Simulation summary

crystal	space group	functional	heat of formation [eV per atom]
Ag2CV2	#164	r²SCAN	-0.21
C6Hf5Nb	#151	r²SCAN	-1.03
Cu4V3	#67	GGA-PBEsol	0.02
NbMnSi	P-62m	r²SCAN	-0.60